compound  space group  case  method  remark  result
BiNa₂Rb  Pmmn  -  PET-OMat-S (machine-learned potential)  -  isotropic shear modulus μ (Hill approximation) 5.77 GPa; VRH Young's modulus 14.54 GPa; ν_H 0.261; longitudinal acoustic velocity (polycrystalline average) 2.245 km/s; polycrystalline shear wave velocity 1.277 km/s; elastic-constant Debye temperature T_D 123.6 K
IrCoAl2  -  (110) film, about 10 Å thick, with Si for the outermost Al  DFT-r2SCAN  -  calculated E_gap 0.0 eV
Mo₂NbPt (110)  Ama2  10.2 Å thick layer  r2SCAN+SOC  -  mean density of states in a window of roughly ±0.2 eV centred on E_F 0.913 states/eV per atom
InAl2P3  Cc  (010) surface, 11.9 Å film  MACE-MPA-0+D3(BJ) (machine-learned potential)  -  specific surface energy 1.0 J/m^2
F₈MgSb₂  -  2D slab  DFT-HSE06  -  valence band maximum below the vacuum level 7.7 eV
AlGa₄P₄Sb (010)  Cm  7.9 Å thick layer  SOGGA  -  calculated E_gap 1.0 eV
sillimanite (Al₂O₅Si)  Pnma  C_O (next to 1 Al and 1 Si), 1/20 substitution  DFT-PBEsol  -  total spin magnetic moment of the cell 2 Bohr magnetons; largest local magnetic moment (spin contribution) 0.925 Bohr magnetons
AlB₄Cr₂V  Pmmm  Vac_Al⁰, 32-site supercell, all Δμ = 0 relative to the elemental phases  DFT (LDA)  doubtful: it includes the strain energy of another functional's geometry  E_form 3.6 eV
BaSrSn4O6  Amm2  -  MACE-MPA-0 (machine-learned potential)  doubtful: the cell and its end members may not have kept one structure  energy of mixing ΔE_mix (reference states: BaSn₂O₃ and SrSn₂O₃, both in space group Cmcm) 0.410 meV per atom
Pt₈Ru  I4/mmm  -  DFT-PBEsol  without LO-TO splitting  highest optical phonon frequency at Γ 184 cm^-1
N₅Nb₄V  P-6m2  Vac_N⁰ (site 1 of 3), 40-site supercell, all Δμ = 0 relative to the elemental phases  DFT-PBEsol  -  E_form 4.6 eV
CuSbTe (001)  Pnma  9.0 Å thick layer  HSEsol  doubtful: it includes the strain energy of another functional's geometry  specific surface energy 0.9 J/m^2